Simulation summary

- interstitial H2 molecule in In2O3 (amorphous), mean over sites beside voids: r2SCAN + transition-state theory (remark: a learned potential made the glass; not checked against measurements) log10 of the lowest-barrier hop's rate per second (charge 0, H2 moves to another place, at 100 °C) 1.5, log10 of the lowest-barrier hop's rate per second (charge 0, H2 moves to another place, at 250 °C) 4.7, log10 of the lowest-barrier hop's rate per second (charge 0, H2 moves to another place, at 400 °C) 6.4
- HZO (Pc, monoclinic), hafnium-site germanium, polar orthorhombic phase, Hf and Zr in alternate (001) planes, charge +1, spin 1/2, about C1 symmetry, nucleus: Ge with 6 O at 1.89 to 1.98 Å, part of the defect, 1.89 Å from the atom with the most spin: DD-PBE0 on HSE06 geometries (remark: the isotropic part lacks core polarization) isotropic ⁷³Ge hyperfine coupling a 15.2 MHz, axial ⁷³Ge hyperfine coupling b (A∥ = a + 2b) 0.38 MHz
- bare (0001) surface of α-Al2O3, ordered monolayer of the phosphonic acid C18H39O3P (R-PO(OH)2 → RPO3H* + H*, R = octadecyl, H* on a surface anion), 1-molecule cell, 2.56 molecules/nm²: optB88-vdW on rev-vdW-DF2 geometries (remark: this kind of calculation missed its lab check; such changes were mostly too negative; protons moved, so the layer isn't quite the equation's product; includes a rearrangement of the surface) change in work function on coating (the step in the vacuum level, with no band bending) -0.32 eV
- amorphous In-Ga-Zn-O (In:Ga:Zn = 5:1:3), O atom (neighbours Ga at 1.82 Å (which has 4 O), Ga at 1.87 Å (3 O), Zn at 2.04 Å (5 O); 3.13 Å from the defect) at an O vacancy (charge 0; the missing O was bonded to 1 Ga and 2 Zn; nearest metals Ga at 1.6 Å, Zn at 1.7 Å, Zn at 1.8 Å, In at 3.0 Å and Ga at 3.4 Å): LAK on r2SCAN geometries (remark: such values missed their lab check; a learned potential made the glass) quadrupole coupling C_Q of ¹⁷O 5.37 MHz, field-gradient asymmetry η 0.24
- hydrogen-transfer step CH3OH* + Me-amd* → CH3O* + HMe-amd* over Rh(111), HMe-amd: N,N'-dimethylacetamidine, Me-amd: N,N'-dimethylacetamidinate: rev-vdW-DF2 (remark: this method missed its lab check) activation barrier from the separately adsorbed reactants 0.12 eV
- amorphous SiO2 with 4.1 OH per nm², reaction O-H* + Si2Cl6 → O-Si(SiCl3)Cl2* + HCl at a full inhibitor layer of (dimethylamino)trimethylsilane (bound by SiMe3(NMe2) + H* → SiC3H9* + C2H7N; 2.8 per nm²), less one molecule per cell,, 1.45 nm² cell: r2SCAN+rVV10 (remark: one patch of a glass that a learned potential made; the slab has a lower form) reacting H-Cl distance at the transition state 1.64 Å, reacting Si-O distance at the transition state 1.78 Å, reacting O-H distance at the transition state 1.13 Å, reacting Si-Cl distance at the transition state 2.60 Å
- Mg-doped Ir(111) (one substitutional dopant, site 4.4 Å below the surface): RPBE on rescaled rev-vdW-DF2 geometries (remark: the same calculation in rev-vdW-DF2 missed its lab check on pure metals) substitution energy (Mg taken from solid Mg, Ir returned to solid Ir) -0.47 eV
- Mo3Al2C (P4132), r2SCAN structure: LAK + Boltzmann transport with a constant mean free path (remark: not checked against measurements) transverse orbital magnetoresistance Δρ/ρ (averaged over three axes, with field times mean free path at 100 T nm) 4.0 %, transverse orbital magnetoresistance Δρ/ρ (averaged over three axes, with field times mean free path at 1000 T nm) 96 %, longitudinal orbital magnetoresistance Δρ/ρ (averaged over three axes, with field times mean free path at 100 T nm) 2.0 %, longitudinal orbital magnetoresistance Δρ/ρ (averaged over three axes, with field times mean free path at 1000 T nm) 29 %